ωB97M-V/SMD//B3LYP-D4 predicts that the second transition state (TS2) on the pathway in which OH⁻ attacks Si(OH)₃-N(CH₃)₂ (a cluster representing SiCN) in water and breaks its Si–N bond (3 further explicit waters, etchant at 1 mol/L, associative path; at this point: Si-N breaks) has a Wiberg bond order between the central Si and the leaving N of 0.19, an intrinsic atomic orbital (IAO) charge on the Si center of 1.84 e and an IAO charge on the leaving N of -0.48 e.
RPBE + harmonic transition-state theory on rescaled r²SCAN geometries and vibrations predicts that N hopping between interstitial positions in copper [Fm3̄m] (N₂ atmosphere at 1 bar, treated as a dilute solid solution with no compound precipitation) (remark: the same calculation in r2SCAN missed its lab check on diffusivities) has a log10 permeability in atoms/(m·s) at 100 °C of -25.5, a log10 permeability in atoms/(m·s) at 400 °C of -5.7 and a log10 permeability in atoms/(m·s) at 800 °C of 3.5.
RPBE on r²SCAN+rVV10 geometries predicts that one iridium atom on an unsupported 1T-SnS₂ monolayer with two sulfur vacancies, one on each side, at the closest possible distance (remark: not checked against measurements) has an energy barrier for passing through the monolayer from the landing site of 2.20 eV.
PBEsol ΔSCF on r²SCAN+rVV10 geometries gives a surface Ti atom (bonded to 5 N, and to Cl of the adsorbate; 0.1 Å above the adsorbate-free surface's top heavy atom) beside adsorbed atomic Cl on bare TiN(100) (coverage 0.86 per nm²) (remark: its lab check passed, but had no case like this; its calibration, in a metal, may not carry over) a BE(Ti 2p3/2) relative to the Fermi edge with single-line experimental calibration of 455.19 eV.